Simulation summary

compound; symmetry; theory; density [g/cm³]; cohesive energy [eV/atom]; states at Fermi level [per eV per atom]
CaYPt2; Fm-3m; r2SCAN; 10.36; 5.52; 0.42